HgIn4Te3 (P2/c) was studied in r2SCAN+rVV10, where its mass per unit volume equals 7.37 g/cm3, its energy relative to competing phases equals 42 meV atom⁻¹, its E_coh equals 2.63 eV atom⁻¹ and its Fermi-level density of states equals 0.31 per eV per atom.
GeTeSe (P21/m) was studied in r2SCAN+rVV10, where its mass per unit volume equals 5.73 g/cm3, its energy relative to competing phases equals 73 meV atom⁻¹, its E_coh equals 3.17 eV atom⁻¹ and its Fermi-level density of states equals 0.03 per eV per atom. In experiments on GeTeSe (β), the density is 5.2 g/cm³ (phase obtained by shock compression).
Within r2SCAN+rVV10, Sr2Au3Sn (Pmm2) is found to have a mass per unit volume of 9.54 g/cm3, an energy relative to competing phases of 42 meV atom⁻¹, an E_coh of 3.88 eV atom⁻¹ and a Fermi-level density of states of 0.34 per eV per atom.
Within DFT-r2SCAN, silver indium sulfide (AgInS2) (P3m1) is found to have a mass per unit volume of 5.49 g/cm3, an energy relative to competing phases of 31 meV atom⁻¹ and an E_coh of 3.33 eV atom⁻¹. When AgInS2 (chalcopyrite, I-42d) is measured, the density is 5 g/cm³ (low-temperature form).
Within r2SCAN+U, alpha-MnB2O4 is found to have a mass per unit volume of 4.00 g/cm3 and an energy relative to competing phases of 20 meV atom⁻¹.
Sc2Zr3N4 (P-3m1) was studied in r2SCAN+rVV10, where its mass per unit volume equals 5.93 g/cm3, its energy relative to competing phases equals 36 meV atom⁻¹, its E_coh equals 6.98 eV atom⁻¹ and its Fermi-level density of states equals 0.22 per eV per atom.
Within DFT-r2SCAN, BaPt2Ga5 (Immm) is found to have a mass per unit volume of 9.13 g/cm3, an energy relative to competing phases of 3 meV atom⁻¹, an E_coh of 4.14 eV atom⁻¹ and a Fermi-level density of states of 0.27 per eV per atom.
Cu4FeGe2S7 (C2) was studied in DFT-r2SCAN, where its mass per unit volume equals 4.40 g/cm3, its energy relative to competing phases equals 0 meV atom⁻¹ and its E_coh equals 3.93 eV atom⁻¹. Measurements on Cu4FeGe2S7 (C2) find a density of 4.35 g/cm³ (monoclinic, X-ray density).